Simulation summary

Compound  System  Method  Remark  Result
tetragonal (P42/nmc) Hf0.5Zr0.5O2 with La on 6.25% of the cation sites, Ga on 6.25% of the cation sites and compensating vacancies on 3.12% of the O sites  stress-free, one quasi-random Hf14Zr14La2Ga2O62 cell  DFT-HSE06  not checked against measurements; the tetragonal cell is distorted, and is tetragonal only on average; the cell is held, and may deform if free  tr(ε_∞)/3 4.47
wurtzite-structure GaN with 2.08% of its cation sites occupied by B  zero stress, single Ga47BN48 SQS, monodomain state  r²SCAN+rVV10  not checked against measurements  33 component of the piezoelectric stress tensor e 0.76 C/m²; 31 component of the piezoelectric stress tensor e -0.43 C/m²; 15 component of the piezoelectric stress tensor e -0.30 C/m²; effective piezoelectric stress coefficient e31,f of a clamped film -0.62 C/m²
the aqueous cleavage of the Ti-N bond of Ti(OOH)(OH)2-NHTi(OH)3 (a cluster model of titanium nitride in peroxide) by H3PO4  3 further explicit waters, etchant at 1 mol/L, a path on which the metal first binds the new group  ωB97M-V/C-PCM//B3LYP-D4  this method missed its lab check; includes the metal's uptake of water; the metal may hold too few waters; forms with a further bridge, which can be much lower, were left out  reactant-complex free energy at 25 °C, referenced to the free reactants -13.7 kJ mol⁻¹; Gibbs energy of activation Δ‡G for TS1 measured from the isolated reactants (formation of the Ti-O bond, 25 °C) 45.5 kJ mol⁻¹; free energy of intermediate 1 (bond not yet cleaved, new ligand other than water bound to the metal) at 25 °C with respect to the separated reactants 27.7 kJ mol⁻¹; ΔG of the second intermediate vs. separated reactants (bond intact, new ligand other than H2O on the metal, 25 °C) -45.5 kJ mol⁻¹; G(TS3, Ti-N breaking) − ΣG(isolated reactants) at 25 °C -12.5 kJ mol⁻¹; ΔG(separated reactants → product complex) at 25 °C -90.7 kJ mol⁻¹
the reaction Al(iPr-amd)I* → Al(iPr-amd)* + I* on Al/Ni-terminated NiAl(110)  iPr-amd: N,N'-diisopropylacetamidinate  optB88-vdW//rev-vdW-DF2  this method puts whole depositions too far uphill; a bond is so stretched that an adsorbate may be little more than its pieces  reaction energy relative to isolated adsorbed species, without coadsorbate interactions -0.05 eV
a-InGaZnO4 functionalized with OH at 6.9 groups/nm²  surface O atom (bonded to H, and to C of the adsorbate; 1.3 Å above the adsorbate-free surface's top heavy atom) beside reacted CO (turned into CHO2 (with OH from the slab, on In and Zn)), at a coverage of 0.86/nm²  r²SCAN ΔSCF on r²SCAN+rVV10 geometries  its lab check passed, but had no case like this; one small patch, and a learned potential made the glass; the surface is metastable, as it has a lower form; other products may be lower  O 1s XPS peak position on a binding-energy scale zeroed at the adsorbate-free surface's vacuum level and calibrated with one measured line 539.06 eV; O 1s CLS relative to the substrate component 4.51 eV; O 1s XPS shift due to initial-state effects, measured from the substrate's own peak 2.73 eV; final-state relaxation term in BE(O 1s) − BE(substrate O 1s) 1.78 eV
(Gd, Nb) co-doped monoclinic ZrO2 (P21/c) with 6.25% Gd and 6.25% Nb on the cation sites  relaxed lattice parameters and positions (zero stress), one Zr28Gd2Nb2O64 SQS, no configurational averaging  DFT-HSE06  not checked against measurements  tr(ε_∞)/3 4.56
gaseous SnFI3⁻  doublet, anion of: fluorotriiodotin  ωB97X-D3(BJ)  -  zero-point energy 0.086 eV; min. harmonic vib. freq. 15 1/cm; highest harmonic vibrational frequency 558 1/cm
MeSO3H adsorbed on TiN(111), with a full layer of O in the places of the next N, and H on one O in three  coverage 1.08 per nm², reacted: split into CH3SO3 (unbound) and H (on O), 1 O-H bond opened  vdW-DF2  not checked against measurements; an idealized termination; other products may be lower  energy of reactive adsorption from the gas phase, negative for exothermic adsorption -0.87 eV